Simulation summary

* aqueous cleavage of the Si-O bond of Si(OSiH3)2(O⁻)-OSiH3 (a cluster model of SiO2 in an alkali) by HF2⁻, 1 M etchant, 3 more waters treated explicitly, associative channel: r²SCAN-D4/SMD//B3LYP-D4 (remark: this method missed its lab check; continuum solvation is poor at so high a charge) ΔGRC relative to isolated reactants (T = 25 °C) -6.4 kJ mol⁻¹, free energy of the Si–F bond-forming transition state TS1 relative to the isolated reactants at 25 °C 9.1 kJ mol⁻¹, Gibbs free energy of the intermediate (adduct) relative to the separated reactants at 25 °C -9.9 kJ mol⁻¹, ΔG(isolated reactants → transition state 2) for cleavage of the Si–O bond at 25 °C 36.0 kJ mol⁻¹, G_rel of the product complex (25 °C, reference: infinitely separated reactants) 0.7 kJ mol⁻¹
* S_Si in C54-TiSi2(131) (Si/Ti termination, site depth 0.5 Å), unit cell with a < b < c: rev-vdW-DF2 (remark: run without spin, though it may be magnetic) h_S above the clean-surface top atomic plane -0.42 Å, distance of S from the ideal lattice position 0.15 Å, S–Ti nearest-neighbour distance 2.48 Å, S–Si nearest-neighbour distance 2.61 Å, Bader charge of the sulfur atom -1.03 e, maximum host-atom displacement 0.20 Å
* CH3CHOH adsorbed on Mo(110) precovered with 1.7 PhEt per nm², 1.75 nm² cell, PhEt: ethylbenzene: rev-vdW-DF2 (remark: this method missed its lab check on clean surfaces; the search may have missed a lower arrangement of the layer; the clean surface's cell may differ in width) change in E_ads with respect to the pristine surface (positive = less strongly bound) 0.23 eV
* the aqueous cleavage of the Si-Si bond of SiH(SiH3)2-SiH3 (a cluster model of silicon) by water, 4 further explicit waters, in pure water, direct path with no adduct: ωB97M-V/SMD//B3LYP-D4 (remark: this method missed its lab check) reactant complex (RC) electronic energy relative to infinitely separated reactants -22.8 kJ mol⁻¹, electronic energy of the transition state relative to the separated reactants (Si-O forms, Si-Si breaks and H transfer) 95.0 kJ/mol, electronic energy change from the isolated reactants to the product complex -72.8 kJ mol⁻¹
* Ge (Fd-3m, no. 227), selenium replacing germanium at the Shockley partial of 30° character, Burgers vector 1/6⟨112⟩, line along ⟨110⟩, glide plane (111), core structure: glide set, with its core atoms paired along the line, one defect per 16.1 Å of line: HSE06 on r²SCAN geometries (remark: not checked against measurements; an electronic state is unsure) thermodynamically stable defect charge state at the core, midgap Fermi level 0.00 e, thermodynamically stable defect charge state in bulk, midgap Fermi level 1 e, (+2/+1) transition level above the bulk valence band maximum for the defect in bulk material 0.35 eV, (+1/0) transition level above the bulk valence band maximum for the defect in bulk material 0.64 eV
* Si, Ge_Si–Au_Si complex, charge 0, spin 3/2, about C3v symmetry, nucleus: Ge with 3 Si at 2.38 Å and 1 Au at 2.52 Å, part of the defect, 2.52 Å from the atom with the most spin: PBEsol on HSE06 geometries (remark: the ground state is unsure) spin density integrated over the atom's Voronoi cell 0.245 electrons
* [Y(H2PO4)2(H2O)6]⁺(aq), square antiprismatic, singlet, ligand bound by 2 phosphoryl O, protonated at phosphoryl O ×4; ligand, in any protonation state: phosphate: ωB97M-V/SMD//B3LYP-D4 with no outer waters HOMO energy -10.744 eV, lowest unoccupied molecular orbital (LUMO) energy (state may be diffuse) 0.412 eV, continuum-model energy of solvation -488.7 kJ mol⁻¹, total dipole moment (COM origin) 24.18 D
* AlIr (Pm-3m, no. 221), vacancy-mediated Hf diffusion, occupying the Al lattice site, associated with a missing Al atom: optB86b-vdW on r²SCAN geometries (remark: the same calculation in r2SCAN missed its lab check) activation energy of diffusion at a fixed vacancy concentration 3.20 eV
* gas-phase ligand exchange Pt(CH3)2(cod) + BCl3 → Pt(CH3)(cod)Cl + BCl2CH3, cod: 1,5-cyclooctadiene: r²SCAN-D4//ωB97X-D3(BJ) (remark: not checked against measurements; a far lower saddle may exist) activation enthalpy ΔH‡ at 298 K for the singlet pathway from isolated reactants 22.2 kJ mol⁻¹
* α-cristobalite SiO2(101) with 4.9 single silanols per nm², reaction O-H* + SiMe3Cl + NH3 → O-SiMe3* + NH3·HCl (first ligand exchange), 1.63 nm² cell: ωB97M-V//r²SCAN+rVV10 with a CCSD(T) cluster correction (remark: r2SCAN+rVV10 missed its lab check on barriers; a higher saddle may lie on the way; the saddle covers only a later part of the step; the saddle covers only part of the step) reverse activation energy from the adsorbed products 1.22 eV
* the reaction Si2H6* → SiH3SiH2* + H* on Si-terminated tetragonal MoSi2(112) precovered with 9.7 CO per nm², 1.24 nm² cell: harmonic transition-state theory on r²SCAN+rVV10//rev-vdW-DF2 (remark: the same calculation in rev-vdW-DF2 missed its lab check on clean surfaces' barriers; the layer has a lower arrangement that the search missed; the surface itself rearranges; the layer rearranges into a higher form than its reference, and a lower one may exist; may include a further rebuilding of the surface; a lower path may have been missed; any barrier to entering the layer is left out) log₁₀ of the reaction probability per gas-surface collision at 300 °C, without blocking by the layer -24.4
* amorphous InZnO_x (In/Zn = 1/2), Zn atom (bonded to 4 O; to 5 O without the defect; 3.53 Å from the defect) at interstitial H (charge -1; as a hydroxyl; nearest metals Zn at 2.7 Å, In at 2.7 Å, Zn at 2.8 Å, Zn at 3.1 Å and Zn at 3.1 Å): HSE06 on r²SCAN geometries (remark: such values missed their lab check; a learned potential made the glass; it may ionize in a larger cell; metals trap two of the electrons, and in HSE06 such forms are almost never as stable as charge +1; includes a lasting rearrangement of the glass) C_Q (e²qQ/h) of ⁶⁷Zn -9.9 MHz
* 3C-CSi (F-43m, no. 216), B_Si–B_Si complex, 3C polytype, charge 0, Cs symmetry, local vibrational mode: the highest of 4, mainly a stretch of C-B: r2SCAN meta-GGA (remark: may lie within the host's longitudinal optical band) vibrational isotope shift Δν in the harmonic approximation with both B atoms of the complex changed from ¹¹B to ¹⁰B 22.0 cm-1
* Zr atom dissolved interstitially in amorphous Cu50Ta50, inserted into the largest voids, then relaxed, average over sites: RPBE on r²SCAN geometries (remark: not checked against measurements; a learned potential made the glass; other atoms move most in some hops) transition-state solution energy for the easiest hop, relative to bulk zirconium 1.78 eV
* C on O's site with added F near the interface of amorphous Al2O3 on amorphous InGaZnO4, 2.8 Å into the amorphous InGaZnO4 from interface 1: HISS (remark: one site in one model; shallow levels aren't counted; includes a wider rearrangement of the stack) thermodynamically stable charge state with EF at the valence band maximum of amorphous InGaZnO4 5 e
* hexagonal InN (P63mc) in which O substitutes for 1.39% of the N (dopant concentration 4.5×10²⁰ cm⁻³), non-SOC calculation, ordered array of neutral impurities, host at its undoped r2SCAN lattice constants: r2SCAN meta-GGA (remark: not checked against measurements) no. of mobile electrons per dopant atom 1
* amorphous GaZnO_x (Ga/Zn = 5/1), Ga atom (bonded to 4 O; 3.21 Å from the defect) at interstitial H (charge -1; as H on metal; nearest metals Ga at 1.6 Å, Zn at 1.9 Å, Ga at 3.0 Å, Ga at 3.2 Å and Ga at 3.2 Å): HSE06 on r²SCAN geometries (remark: such values missed their lab check; a learned potential made the glass; usually not the lowest form at this charge) ⁷¹Ga C_Q -11.9 MHz
* S3SeZn4 (P-43m, no. 215), Cu_Zn defect, ordered phase of the alloy: r2SCAN meta-GGA net atomic charge of Cu from Bader analysis, defect charge state 0 0.67 e, net atomic charge of Cu from Bader analysis, defect charge state -1 0.49 e
* TS2 (Hf(OH)3-OHf(OH)3 + HF, Hf–O cleavage, HfO2 cluster model, aq.), 1 further explicit water, etchant at 1 mol/L, a path on which the metal first binds the new group; at this point: H transfer: B3LYP-D4/C-PCM d(Hf–O) for the bond to the leaving group 2.024 Å, magnitude of the imaginary vibrational frequency 1299 cm-1
* alpha-WB (I41/amd): r²SCAN+SOC + Boltzmann transport (remark: the same calculation in r2SCAN missed its lab check) ρa(295 K), phonon-limited 14.5 uOhm cm, phonon-limited electrical resistivity along c at 295 K 20.5 uOhm cm, orientationally averaged phonon-limited resistivity at 295 K 16.0 uOhm cm
* W(CO)6 on GaN(0001) terminated by a 3:1 mix of NH2 and NH3 on the top Ga atoms, intact molecule, surface coverage 0.95 nm^-2: ωB97M-V//r²SCAN+rVV10 (remark: not checked against measurements; the slab has an unscreened polarization field) adsorption energy E_ads (negative = exothermic) -0.51 eV
* AlGa3P4 (P-43m, no. 215), Cu_Al defect, ordered phase of the alloy: r2SCAN meta-GGA (remark: this charge state isn't settled) nearest-neighbour distance dNN of Cu (neighbour: P), charge 0 2.26 Å, Cu displacement from the ideal lattice site, charge state 0 0.08 Å
* gas-phase ligand exchange between Pt(CH2CHCH2)2 and Si2H6 to form PtH(CH2CHCH2) and CH2CHCH2SiH2SiH3: ωB97X-D3(BJ) entropy of the singlet transition state for step 1 of 2 relative to the separated reactants at 298 K and 1 bar -162.3 J/(mol K), zero-point vibrational energy (ZPVE) of the transition state relative to the separated reactants for singlet step 1 of 2 5.0 kJ mol⁻¹
* theta-Al2O3 (C2/m), N on O's site next to a vacancy of Al, charge +4, at a 3-fold site of O, Cs symmetry, local vibrational mode: the 2nd highest of 3: RPBE at r²SCAN's lattice (remark: its lab check passed, but had no case like this; the structure may be metastable in r2SCAN) harmonic vibrational frequency (100-site supercell, single k-point) 1382 cm-1